First-principles data

* HfLu7O32W8 [C2]: HSE (remark: the magnetic order is undecided) total magnetic moment per atom 0.10 μB per atom
* NiAl35As36 [P-3m1]: r²SCAN total magnetic moment per atom 0.00 μB per atom
* Ge10Rh4Tm5 [P4/mbm]: r²SCAN (remark: 4f moments left out) total magnetic moment per atom 0.00 μB per atom
* AlNaTe3 [P2_1/c]: r2SCAN+rVV10 total magnetic moment per atom 0.00 μB per atom
* BLiMgO3 [C2/c]: r²SCAN total magnetic moment per atom 0.00 μB per atom
* Cs2GeHgTe4 [I-42m]: r2SCAN+rVV10 total magnetic moment per atom 0.00 μB per atom
* Na2O9Ti4 [C2/m]: r²SCAN total magnetic moment per atom 0.00 μB per atom
* Ba3O6Y2 [I4/mmm]: r2SCAN+rVV10 total magnetic moment per atom 0.00 μB per atom
* AlRuSc [Cmcm]: r²SCAN total magnetic moment per atom 0.16 μB per atom
* Nb6PdGa [Pm-3]: revTPSS total magnetic moment per atom 0.00 μB per atom
* Bi4Se2Te [R-3m]: r2SCAN+D4 total magnetic moment per atom 0.00 μB per atom
* α-O8V2Zn3: r²SCAN total magnetic moment per atom 0.00 μB per atom
* Au3Pd2Y3 [P4/mmm]: r²SCAN total magnetic moment per atom 0.00 μB per atom
* Te4Zr [P4/mcc]: r²SCAN total magnetic moment per atom 0.00 μB per atom
* Ca12Be17O29 [F-43m]: r²SCAN total magnetic moment per atom 0.00 μB per atom
* O6Pb2SbTm [C2/c]: r2SCANh (remark: 4f moments left out) total magnetic moment per atom 0.00 μB per atom
* Cu2S3SeSiZn [Cm]: r²SCAN total magnetic moment per atom 0.00 μB per atom
* Mg2N3Nb [Cmcm]: HSE06+D3 total magnetic moment per atom 0.00 μB per atom
* CGaTi6 [R-3]: r²SCAN (remark: the magnetic order is undecided) total magnetic moment per atom 0.13 μB per atom
* G-phase Cr6Ni16Si7: r²SCAN total magnetic moment per atom 0.28 μB per atom
* MnS8Ti3 [R-3m]: r2SCAN+rVV10 total magnetic moment per atom 0.00 μB per atom
* rocksalt CaO [Fm-3m]: r2SCAN0 total magnetic moment per atom 0.00 μB per atom
* B16BeNi7O48Sn8 [R-3]: r2SCAN+U (remark: the magnetic order is undecided) total magnetic moment per atom 0.03 μB per atom
* N4Sc3Ta [P6_3/mmc]: r²SCAN total magnetic moment per atom 0.00 μB per atom